Calculated properties

We ran EV93 on the tantalum niobium vanadium nitride TaNb$_2$VN$_4$ (P$\bar{6}$m2) and found that its D(E) averaged from about 0.2 eV below to about 0.2 eV above E$_F$ is 0.130 states/eV per atom.